Computed values

Calculations on GaEt3 adsorbed on bare Ta(110) (coverage 0.81 per nm², intact) with r2SCAN+rVV10 (remark: at best metastable, as a reacted form is lower in r2SCAN+rVV10) yield a shortest bond from adsorbate Ga to surface Ta of 2.74 Å, a shortest bond from adsorbate C to surface Ta of 2.33 Å, a shortest bond from adsorbate H to surface Ta of 2.03 Å, a largest change in Ga-C bond length on adsorption of 0.242 Å and a largest change in C-H bond length on adsorption of 0.065 Å.